Q: What does collision-limit rate theory on PW6B95-D3(BJ)//ωB97X-D3(BJ) give for the ligand-exchange pathway from ZrCl4 + AlH3 to ZrHCl3 + AlH2Cl in the gas phase (remark: not checked against measurements; no saddle was found, and the real rate may be far lower)?
A: The upper-bound log₁₀[k_∞(100 °C)/(cm³ molec⁻¹ s⁻¹)] is -13.3, the upper-bound log₁₀[k_∞(200 °C)/(cm³ molec⁻¹ s⁻¹)] is -12.1, the upper-bound log₁₀[k_∞(300 °C)/(cm³ molec⁻¹ s⁻¹)] is -11.3 and the upper-bound log₁₀[k_∞(400 °C)/(cm³ molec⁻¹ s⁻¹)] is -10.8.

Task: estimate the collision-limit rate theory on r2SCAN-D4//ωB97X-D3(BJ) result for the ligand-exchange pathway from ZrCl4 + Al(CH3)3 to Zr(CH3)Cl3 + Al(CH3)2Cl in the gas phase (remark: not checked against measurements; no saddle was found, and the real rate may be far lower; a second search found a slower path, over a saddle).
Answer: upper-bound log₁₀[k_∞(100 °C)/(cm³ molec⁻¹ s⁻¹)] -10.4, upper-bound log₁₀[k_∞(200 °C)/(cm³ molec⁻¹ s⁻¹)] -10.0, upper-bound log₁₀[k_∞(300 °C)/(cm³ molec⁻¹ s⁻¹)] -9.8 and upper-bound log₁₀[k_∞(400 °C)/(cm³ molec⁻¹ s⁻¹)] -9.6

Q: What does collision theory for hard spheres 5 Å across give for the gas-phase oxidative addition Mo(CH2CHCH2)Cp(CO) + HI → MoH(CH2CHCH2)CpI(CO) (remark: not checked against measurements; no saddle was found, and the real rate may be far lower; may be far slower at low pressure)?
A: The upper-bound log₁₀[k_∞(100 °C)/(cm³ molec⁻¹ s⁻¹)] is -9.6, the upper-bound log₁₀[k_∞(200 °C)/(cm³ molec⁻¹ s⁻¹)] is -9.6, the upper-bound log₁₀[k_∞(300 °C)/(cm³ molec⁻¹ s⁻¹)] is -9.5 and the upper-bound log₁₀[k_∞(400 °C)/(cm³ molec⁻¹ s⁻¹)] is -9.5.

Q: What does collision-limit rate theory on ωB97M-V//ωB97X-D3(BJ) give for the ligand-exchange pathway from ZrF4 + Al(CH3)2Cl to ZrClF3 + Al(CH3)2F in the gas phase (remark: not checked against measurements; no saddle was found, and the real rate may be far lower; the pair may be trapped as a complex)?
A: The upper-bound log₁₀[k_∞(100 °C)/(cm³ molec⁻¹ s⁻¹)] is -9.6, the upper-bound log₁₀[k_∞(200 °C)/(cm³ molec⁻¹ s⁻¹)] is -9.6, the upper-bound log₁₀[k_∞(300 °C)/(cm³ molec⁻¹ s⁻¹)] is -9.5 and the upper-bound log₁₀[k_∞(400 °C)/(cm³ molec⁻¹ s⁻¹)] is -9.5.

Task: estimate the collision-limit rate theory on r2SCAN-D4//ωB97X-D3(BJ) result for the gas-phase ligand exchange ScCp2Cl + BH3 → ScHCp2 + BH2Cl (remark: not checked against measurements; no saddle was found, and the real rate may be far lower).
Answer: upper-bound log₁₀[k_∞(100 °C)/(cm³ molec⁻¹ s⁻¹)] -25.4, upper-bound log₁₀[k_∞(200 °C)/(cm³ molec⁻¹ s⁻¹)] -21.8, upper-bound log₁₀[k_∞(300 °C)/(cm³ molec⁻¹ s⁻¹)] -19.5 and upper-bound log₁₀[k_∞(400 °C)/(cm³ molec⁻¹ s⁻¹)] -17.8

Task: estimate the collision-limit rate theory on PW6B95-D3(BJ)//ωB97X-D3(BJ) result for the ligand-exchange pathway from ScBr3 + BH3 to ScHBr2 + BH2Br in the gas phase (remark: not checked against measurements; no saddle was found, and the real rate may be far lower; the pair may be trapped as a complex).
Answer: upper-bound log₁₀[k_∞(100 °C)/(cm³ molec⁻¹ s⁻¹)] -26.5, upper-bound log₁₀[k_∞(200 °C)/(cm³ molec⁻¹ s⁻¹)] -22.5, upper-bound log₁₀[k_∞(300 °C)/(cm³ molec⁻¹ s⁻¹)] -19.8 and upper-bound log₁₀[k_∞(400 °C)/(cm³ molec⁻¹ s⁻¹)] -17.9

Task: estimate the collision-limit rate theory on CCSD(T)//ωB97X-D3(BJ) result for the gas-phase ligand substitution of ScBr3 with SiH3N(CH3)2, giving Sc(N(CH3)2)Br2 and releasing SiH3Br (remark: not checked against measurements; no saddle was found, and the real rate may be far lower; the pair may be trapped as a complex).
Answer: upper-bound log₁₀[k_∞(100 °C)/(cm³ molec⁻¹ s⁻¹)] -15.6, upper-bound log₁₀[k_∞(200 °C)/(cm³ molec⁻¹ s⁻¹)] -14.3, upper-bound log₁₀[k_∞(300 °C)/(cm³ molec⁻¹ s⁻¹)] -13.5 and upper-bound log₁₀[k_∞(400 °C)/(cm³ molec⁻¹ s⁻¹)] -12.9

Task: estimate the collision-limit rate theory on CCSD(T)//ωB97X-D3(BJ) result for the gas-phase ligand exchange HfF4 + Zn(C2H5)2 → Hf(C2H5)F3 + Zn(C2H5)F (remark: not checked against measurements; no saddle was found, and the real rate may be far lower).
Answer: upper-bound log₁₀[k_∞(100 °C)/(cm³ molec⁻¹ s⁻¹)] -23.5, upper-bound log₁₀[k_∞(200 °C)/(cm³ molec⁻¹ s⁻¹)] -20.3, upper-bound log₁₀[k_∞(300 °C)/(cm³ molec⁻¹ s⁻¹)] -18.2 and upper-bound log₁₀[k_∞(400 °C)/(cm³ molec⁻¹ s⁻¹)] -16.7

Q: What does collision theory for hard spheres 5 Å across give for the bimolecular oxidative-addition reaction between W(CO)5(g) and SiH4(g) producing WH(SiH3)(CO)5(g) (remark: not checked against measurements; no saddle was found, and the real rate may be far lower; one step's saddle wasn't found in DFT; may be far slower at low pressure)?
A: The upper-bound log₁₀[k_∞(100 °C)/(cm³ molec⁻¹ s⁻¹)] is -9.4, the upper-bound log₁₀[k_∞(200 °C)/(cm³ molec⁻¹ s⁻¹)] is -9.3, the upper-bound log₁₀[k_∞(300 °C)/(cm³ molec⁻¹ s⁻¹)] is -9.3 and the upper-bound log₁₀[k_∞(400 °C)/(cm³ molec⁻¹ s⁻¹)] is -9.3.

Task: estimate the collision-limit rate theory on PW6B95-D3(BJ)//ωB97X-D3(BJ) result for the protonolysis reaction HfF4(g) + N2H4(g) → Hf(NH2NH)F3(g) + HF(g) (remark: the same calculation in ωB97M-V missed its lab check on rates; no saddle was found, and the real rate may be far lower; a second search found a slower path, over a saddle).
Answer: upper-bound log₁₀[k_∞(100 °C)/(cm³ molec⁻¹ s⁻¹)] -17.8, upper-bound log₁₀[k_∞(200 °C)/(cm³ molec⁻¹ s⁻¹)] -16.1, upper-bound log₁₀[k_∞(300 °C)/(cm³ molec⁻¹ s⁻¹)] -14.9 and upper-bound log₁₀[k_∞(400 °C)/(cm³ molec⁻¹ s⁻¹)] -14.0

Q: What does collision-limit rate theory on PBE0-D3(BJ)//ωB97X-D3(BJ) give for the gas-phase ligand exchange TiI4 + AlH3 → TiHI3 + AlH2I (remark: not checked against measurements; no saddle was found, and the real rate may be far lower; a second search found a slower path, over a saddle)?
A: The upper-bound log₁₀[k_∞(100 °C)/(cm³ molec⁻¹ s⁻¹)] is -10.6, the upper-bound log₁₀[k_∞(200 °C)/(cm³ molec⁻¹ s⁻¹)] is -9.9, the upper-bound log₁₀[k_∞(300 °C)/(cm³ molec⁻¹ s⁻¹)] is -9.6 and the upper-bound log₁₀[k_∞(400 °C)/(cm³ molec⁻¹ s⁻¹)] is -9.4.

Task: estimate the collision-limit rate theory on PW6B95-D3(BJ)//ωB97X-D3(BJ) result for the gas-phase ligand exchange TaF5 + BH3 → TaHF4 + BH2F (remark: not checked against measurements; no saddle was found, and the real rate may be far lower).
Answer: upper-bound log₁₀[k_∞(100 °C)/(cm³ molec⁻¹ s⁻¹)] -10.5, upper-bound log₁₀[k_∞(200 °C)/(cm³ molec⁻¹ s⁻¹)] -10.0, upper-bound log₁₀[k_∞(300 °C)/(cm³ molec⁻¹ s⁻¹)] -9.7 and upper-bound log₁₀[k_∞(400 °C)/(cm³ molec⁻¹ s⁻¹)] -9.5

Q: What does collision-limit rate theory on r2SCAN-D4//ωB97X-D3(BJ) give for the ligand-exchange pathway from NbBr5 + BH3 to NbHBr4 + BH2Br in the gas phase (remark: not checked against measurements; no saddle was found, and the real rate may be far lower)?
A: The upper-bound log₁₀[k_∞(100 °C)/(cm³ molec⁻¹ s⁻¹)] is -10.0, the upper-bound log₁₀[k_∞(200 °C)/(cm³ molec⁻¹ s⁻¹)] is -9.6, the upper-bound log₁₀[k_∞(300 °C)/(cm³ molec⁻¹ s⁻¹)] is -9.5 and the upper-bound log₁₀[k_∞(400 °C)/(cm³ molec⁻¹ s⁻¹)] is -9.3.

Q: What does collision-limit rate theory on r2SCAN-D4//ωB97X-D3(BJ) give for the gas-phase ligand exchange TiF4 + AlH(CH3)2 → TiHF3 + Al(CH3)2F (remark: not checked against measurements; no saddle was found, and the real rate may be far lower)?
A: The upper-bound log₁₀[k_∞(100 °C)/(cm³ molec⁻¹ s⁻¹)] is -10.4, the upper-bound log₁₀[k_∞(200 °C)/(cm³ molec⁻¹ s⁻¹)] is -10.1, the upper-bound log₁₀[k_∞(300 °C)/(cm³ molec⁻¹ s⁻¹)] is -9.9 and the upper-bound log₁₀[k_∞(400 °C)/(cm³ molec⁻¹ s⁻¹)] is -9.7.

Task: estimate the collision-limit rate theory on CCSD(T)//ωB97X-D3(BJ) result for the ligand-exchange pathway from ScBr3 + Zn(C2H5)2 to Sc(C2H5)Br2 + Zn(C2H5)Br in the gas phase (remark: not checked against measurements; no saddle was found, and the real rate may be far lower).
Answer: upper-bound log₁₀[k_∞(100 °C)/(cm³ molec⁻¹ s⁻¹)] -12.4, upper-bound log₁₀[k_∞(200 °C)/(cm³ molec⁻¹ s⁻¹)] -11.6, upper-bound log₁₀[k_∞(300 °C)/(cm³ molec⁻¹ s⁻¹)] -11.1 and upper-bound log₁₀[k_∞(400 °C)/(cm³ molec⁻¹ s⁻¹)] -10.8

Q: What does collision theory for hard spheres 5 Å across give for the gas-phase oxidative addition Ir(C2H4)(acac) + SiH4 → IrH(C2H4)(SiH3)(acac) (acac: acetylacetonate) (remark: not checked against measurements; no saddle was found, and the real rate may be far lower; may be far slower at low pressure)?
A: The upper-bound log₁₀[k_∞(100 °C)/(cm³ molec⁻¹ s⁻¹)] is -9.4, the upper-bound log₁₀[k_∞(200 °C)/(cm³ molec⁻¹ s⁻¹)] is -9.3, the upper-bound log₁₀[k_∞(300 °C)/(cm³ molec⁻¹ s⁻¹)] is -9.3 and the upper-bound log₁₀[k_∞(400 °C)/(cm³ molec⁻¹ s⁻¹)] is -9.3.

Q: What does collision-limit rate theory on PBE0-D3(BJ)//ωB97X-D3(BJ) give for the ligand-exchange pathway from CuI + BH3 to CuH + BH2I in the gas phase (remark: not checked against measurements; no saddle was found, and the real rate may be far lower; one step's saddle wasn't found in DFT)?
A: The upper-bound log₁₀[k_∞(100 °C)/(cm³ molec⁻¹ s⁻¹)] is -21.0, the upper-bound log₁₀[k_∞(200 °C)/(cm³ molec⁻¹ s⁻¹)] is -18.4, the upper-bound log₁₀[k_∞(300 °C)/(cm³ molec⁻¹ s⁻¹)] is -16.8 and the upper-bound log₁₀[k_∞(400 °C)/(cm³ molec⁻¹ s⁻¹)] is -15.6.

Task: estimate the collision theory for hard spheres 5 Å across result for the gas-phase insertion reaction of SiH2 with HfI4 giving Hf(SiH2I)I3 (remark: not checked against measurements; no saddle was found, and the real rate may be far lower; may be far slower at low pressure).
Answer: upper-bound log₁₀[k_∞(100 °C)/(cm³ molec⁻¹ s⁻¹)] -9.4, upper-bound log₁₀[k_∞(200 °C)/(cm³ molec⁻¹ s⁻¹)] -9.3, upper-bound log₁₀[k_∞(300 °C)/(cm³ molec⁻¹ s⁻¹)] -9.3 and upper-bound log₁₀[k_∞(400 °C)/(cm³ molec⁻¹ s⁻¹)] -9.3

Q: What does collision-limit rate theory on r2SCAN-D4//ωB97X-D3(BJ) give for AlCl3 + CH3CH(CH3)OH → Al(CH3CH(CH3)O)Cl2 + HCl (protonolysis, gas phase) (remark: the same calculation in ωB97M-V missed its lab check on rates; no saddle was found, and the real rate may be far lower; the pair may be trapped as a complex)?
A: The upper-bound log₁₀[k_∞(100 °C)/(cm³ molec⁻¹ s⁻¹)] is -12.5, the upper-bound log₁₀[k_∞(200 °C)/(cm³ molec⁻¹ s⁻¹)] is -12.2, the upper-bound log₁₀[k_∞(300 °C)/(cm³ molec⁻¹ s⁻¹)] is -12.0 and the upper-bound log₁₀[k_∞(400 °C)/(cm³ molec⁻¹ s⁻¹)] is -11.8.

Q: What does collision-limit rate theory on r2SCAN-D4//ωB97X-D3(BJ) give for the ligand-exchange pathway from TiI4 + AlH(CH3)2 to TiHI3 + Al(CH3)2I in the gas phase (remark: not checked against measurements; no saddle was found, and the real rate may be far lower)?
A: The upper-bound log₁₀[k_∞(100 °C)/(cm³ molec⁻¹ s⁻¹)] is -10.9, the upper-bound log₁₀[k_∞(200 °C)/(cm³ molec⁻¹ s⁻¹)] is -10.3, the upper-bound log₁₀[k_∞(300 °C)/(cm³ molec⁻¹ s⁻¹)] is -9.9 and the upper-bound log₁₀[k_∞(400 °C)/(cm³ molec⁻¹ s⁻¹)] is -9.7.

Task: estimate the collision-limit rate theory on PW6B95-D3(BJ)//ωB97X-D3(BJ) result for the gas-phase oxidative addition CoCp(CO) + HI → CoHCpI(CO) (remark: the same calculation in ωB97M-V missed its lab check on rates; no saddle was found, and the real rate may be far lower; needs a change of spin, so may be far slower; may be far slower at low pressure).
Answer: upper bound on log10(k_∞/cm³ molecule⁻¹ s⁻¹) on the singlet surface at 100 °C -9.6, upper bound on log10(k_∞/cm³ molecule⁻¹ s⁻¹) on the singlet surface at 200 °C -9.5, upper bound on log10(k_∞/cm³ molecule⁻¹ s⁻¹) on the singlet surface at 300 °C -9.5 and upper bound on log10(k_∞/cm³ molecule⁻¹ s⁻¹) on the singlet surface at 400 °C -9.5

Task: estimate the collision theory for hard spheres 5 Å across result for the gas-phase reaction WF6 + Si(O)(OSiH3)2 → W(OSiF(OSiH3)2)F5 (second reactant: a molecular model of a silanone, which is an Si=O; surface modeled: silica) (remark: not checked against measurements; no saddle was found, and the real rate may be far lower).
Answer: upper-bound log₁₀[k_∞(100 °C)/(cm³ molec⁻¹ s⁻¹)] -9.6, upper-bound log₁₀[k_∞(200 °C)/(cm³ molec⁻¹ s⁻¹)] -9.6, upper-bound log₁₀[k_∞(300 °C)/(cm³ molec⁻¹ s⁻¹)] -9.6 and upper-bound log₁₀[k_∞(400 °C)/(cm³ molec⁻¹ s⁻¹)] -9.5

Q: What does collision-limit rate theory on PW6B95-D3(BJ)//ωB97X-D3(BJ) give for the gas-phase silylation reaction ScCl3 + SiHCl3 → Sc(SiCl3)Cl2 + HCl (remark: not checked against measurements; no saddle was found, and the real rate may be far lower; a second search found a slower path, over a saddle)?
A: The upper-bound log₁₀[k_∞(100 °C)/(cm³ molec⁻¹ s⁻¹)] is -29.5, the upper-bound log₁₀[k_∞(200 °C)/(cm³ molec⁻¹ s⁻¹)] is -25.4, the upper-bound log₁₀[k_∞(300 °C)/(cm³ molec⁻¹ s⁻¹)] is -22.7 and the upper-bound log₁₀[k_∞(400 °C)/(cm³ molec⁻¹ s⁻¹)] is -20.8.

Task: estimate the collision-limit rate theory on PW6B95-D3(BJ)//ωB97X-D3(BJ) result for the gas-phase ligand exchange RhCl(PF3)2 + BH3 → RhH(PF3)2 + BH2Cl (remark: not checked against measurements; no saddle was found, and the real rate may be far lower; the pair may be trapped as a complex).
Answer: upper-bound log₁₀[k_∞(100 °C)/(cm³ molec⁻¹ s⁻¹)] -9.2, upper-bound log₁₀[k_∞(200 °C)/(cm³ molec⁻¹ s⁻¹)] -9.2, upper-bound log₁₀[k_∞(300 °C)/(cm³ molec⁻¹ s⁻¹)] -9.1 and upper-bound log₁₀[k_∞(400 °C)/(cm³ molec⁻¹ s⁻¹)] -9.1